Calculated properties

crystal	case	theory	remark	integrated absorption intensity A gained per cell, as for one IR line of equal height [km/mol]
Si(111), with one OH on each top Si atom	gain peak (mostly the antisymmetric Si-O stretch of O bonded to two Si) in the infrared difference spectrum (after less before, reacting groups only, field normal to the surface, 20 cm-1 line width) of the step O-H* + SiMe3(NMe2) → O-SiMe3* + HNMe2, 1.2 nm² cell	r2SCAN+rVV10	not checked against measurements; an idealized termination; the product may have lower forms	300
amorphous SiO2 surface with 4.1 OH groups per nm²	gain peak (mostly the antisymmetric N-C stretch of CH2 bonded to C and N) in the infrared difference spectrum (after less before, reacting groups only, field normal to the surface, 20 cm-1 line width) of the step O-H* + SiMe3(NC4H8) → O-SiMe2(NC4H8)* + CH4, 1.5 nm² cell	r2SCAN+rVV10	not checked against measurements; one small patch, and a learned potential made the glass; the product may have lower forms	27
clean Ru(0001) surface	gain peak (mostly the bend of CH bonded to two C, Pt and Ru; the higher in wavenumber of 2 such) in the infrared difference spectrum (after less before, reacting groups only, field normal to the surface, 20 cm-1 line width) of the step Pt(MeCp)Me3 → C9H15Pt* + H* (Pt(MeCp)Me3 dissociates at a C-H bond of the ring's methyl), 1.0 nm² cell	r2SCAN+rVV10	not checked against measurements; the product may have lower forms	1.3
β-Si3N4(0001) with 6.0 NH2 and 6.0 NH per nm²	gain peak (mostly the N-H stretch of weakly hydrogen-bonded NH2 bonded to Hf and Si; the lower in wavenumber of 2 such) in the infrared difference spectrum (after less before, reacting groups only, field normal to the surface, 20 cm-1 line width) of the step N-H* + HfI4 → N-HfI3* + HI, 1.5 nm² cell	r2SCAN+rVV10	not checked against measurements; the product may have lower forms	40
amorphous HfO2 surface with 6.7 OH groups per nm²	gain peak (mostly the antisymmetric deformation of CH3 bonded to Si) in the infrared difference spectrum (after less before, reacting groups only, field normal to the surface, 20 cm-1 line width) of the step O-H* + SiMe3(NMe2) → O-SiMe3* + HNMe2, 1.2 nm² cell	r2SCAN+rVV10	not checked against measurements; one small patch, and a learned potential made the glass; the product may have lower forms	1.7